Simulation summary

formula	space group	system	method	remark	result
orthorhombic TaNbCS (010) surface	Imm2, no. 44	4.7 Å thick film	PBEsol	-	D(E) averaged from about 0.2 eV below to about 0.2 eV above E$_F$ 0.730 states/eV per atom
tetragonal ordered Hf$_{0.5}$Zr$_{0.5}$N	I4$_1$/amd, no. 141	-	r²SCAN	-	D(E) averaged from about 0.2 eV below to about 0.2 eV above E$_F$ 0.300 states/eV per atom
monoclinic hafnium zirconium molybdenum carbide Hf$_2$ZrMoC$_4$	C2/m, no. 12	-	PBEsol	-	D(E) averaged from about 0.2 eV below to about 0.2 eV above E$_F$ 0.355 states/eV per atom
MnP-type PdGe	Pnma	(001) surface, 9.5 Å film	PBE	-	D(E) averaged from about 0.2 eV below to about 0.2 eV above E$_F$ 0.513 states/eV per atom
1T-PtSe2	P-3m1	-	LDA	-	D(E) averaged from about 0.2 eV below to about 0.2 eV above E$_F$ 0.252 states/eV per atom; Fermi-surface average of v$_F$ 4.813 10⁵ m/s
monoclinic PtNiGeSi (010) surface	P2$_1$/m, no. 11	7.2 Å thick film	r²SCAN	-	D(E) averaged from about 0.2 eV below to about 0.2 eV above E$_F$ 0.509 states/eV per atom
trigonal Be-Ga-Ti compound Be$_2$GaTi$_3$ (10-10) surface	P-3m1, no. 164	7.3 Å thick film	PBEsol	-	D(E) averaged from about 0.2 eV below to about 0.2 eV above E$_F$ 1.224 states/eV per atom
rock-salt LuS (110) surface	-	9.4 Å thick film	PBE	doubtful	D(E) averaged from about 0.2 eV below to about 0.2 eV above E$_F$ 0.644 states/eV per atom
rhombohedral Hf$_5$C$_2$N$_3$ (100) surface	R-3m, no. 166	8.3 Å thick film	PBEsol	-	D(E) averaged from about 0.2 eV below to about 0.2 eV above E$_F$ 0.464 states/eV per atom
rock-salt HfN (001) surface	-	6.7 Å thick film	r²SCAN	-	D(E) averaged from about 0.2 eV below to about 0.2 eV above E$_F$ 0.307 states/eV per atom
Rh	-	(110) film, about 13 Å thick, with Ni for the outermost Rh	PBE	-	D(E) averaged from about 0.2 eV below to about 0.2 eV above E$_F$ 1.560 states/eV per atom; maximum site-projected spin moment 0.000 μB
L21 FeCo$_2$In (110) surface	-	4.2 Å thick film	PBEsol	-	D(E) averaged from about 0.2 eV below to about 0.2 eV above E$_F$ 1.275 states/eV per atom; spin polarization near the Fermi level -55.53 %; maximum site-projected spin moment 2.640 μB
Sr	-	(10-10)-cut slab, approximately 11 Å thick, with Pb on the outermost Sr sites	r²SCAN	doubtful: the average over energy may be far from the value at the Fermi level itself, and can even change the other way	D(E) averaged from about 0.2 eV below to about 0.2 eV above E$_F$ 1.079 states/eV per atom
rhombohedral silver aluminum telluride AgAlTe$_2$	R-3m, no. 166	-	PBE+D4	-	D(E) averaged from about 0.2 eV below to about 0.2 eV above E$_F$ 0.355 states/eV per atom; Fermi-surface average of v$_F$ 5.112 10⁵ m/s
Rh3Te4	C2/m	(001) surface, 11.8 Å film	PBEsol	-	D(E) averaged from about 0.2 eV below to about 0.2 eV above E$_F$ 0.671 states/eV per atom
hcp Pd (0001) surface	P6$_3$/mmc, no. 194	11.4 Å thick film	LDA	-	D(E) averaged from about 0.2 eV below to about 0.2 eV above E$_F$ 2.321 states/eV per atom